LDA gives Ba2ZrTiO6 in P4/mmm, No. 123 (+1% isotropic strain within the (100) plane) an electron effective mass of 0.67 m_e.
r2SCAN gives Ga8P3As5 in P2 (-1.5% uniaxial strain along [100]) (remark: doubtful) an electron effective mass of 0.08 m_e.
PBEsol+D3 predicts that LiBeSb in P63/mmc, No. 194 has an electron effective mass of 0.31 m_e.
vdW-DF-cx gives SrLaGaO4 in I4mm, No. 107 (-1.5% isotropic strain within the (110) plane) an electron effective mass of 0.72 m_e.
PBE+D3(BJ) predicts that InCu7O4 in C2/m, No. 12 has an electron effective mass of 0.23 m_e.
rev-vdW-DF2 predicts that Sc2Ge2Te5 in P-3m1, No. 164 has an electron effective mass of 0.49 m_e.
LDA predicts that ZrTiO4 in P21, No. 4 (remark: doubtful) has an electron effective mass of 3.46 m_e.
GFN1-xTB (tight binding) gives Ge3Si13 in Cm, No. 8 (-1.6% isotropic strain within the (001) plane) an electron effective mass of 0.37 m_e.
PBE+D3(BJ) predicts that InGa5N6 in Cm, No. 8 (+1% axial strain in the [100] direction) has an electron effective mass of 0.13 m_e.
r2SCAN gives La2ScAlO6 in P4/mmm, No. 123 an electron effective mass of 0.60 m_e.
PBEsol predicts that HfZr4O10 in R-3m, No. 166 has an electron effective mass of 0.82 m_e.
PBE gives Bi2Ga2Al2Se9 in Pbam, No. 55 an electron effective mass of 0.15 m_e.
r2SCAN predicts that Ag2BiO3 in Pc, No. 7 has an electron effective mass of 1.81 m_e.
r2SCAN predicts that PbSrSn2O6 in Fm-3m, No. 225 has an electron effective mass of 0.25 m_e.
LDA gives InGaS2 in P63mc, No. 186 an electron effective mass of 0.15 m_e.
PBEsol predicts that MgZnSn2O6 in Pm has an electron effective mass of 0.15 m_e.